Q: What does r²SCAN+rVV10 give for monoclinic InBiSeS2 [P2_1/m, No. 11]?
A: The per-atom electron population of the occupied Bi(6s) states is 1.9, the DOS-weighted average of E − E_VBM over occupied Bi 6s states is -9.96 eV, the per-atom electron population of the occupied Bi(6p) states is 2.2, the per-atom electron population of the occupied In(5s) states is 1.0, the DOS-weighted average of E − E_VBM over occupied In 5s states is -5.89 eV and the per-atom electron population of the occupied In(5p) states is 1.5.

Q: What does r²SCAN give for orthorhombic intermetallic Sc2Pd5Ag [Pbam, No. 55]?
A: The per-atom electron population of the occupied Sc(3d) states is 1.7, the band center ε_3d − EF of occupied Sc states is -2.70 eV, the per-atom electron population of the occupied Pd(4d) states is 9.4, the band center ε_4d − EF of occupied Pd states is -2.92 eV, the per-atom electron population of the occupied Ag(4d) states is 9.8 and the band center ε_4d − EF of occupied Ag states is -4.98 eV.